According to DD-RSH-CAM, a scandium-for-gallium substitution (Sc_Ga) in ordered Ga0.25Al0.75P [No. 215] (atomically ordered alloy) has a distance from the Sc atom to its nearest neighbour, P (charge 0) of 2.52 Å and a displacement of the Sc atom from the lattice site (charge 0) of 0.01 Å.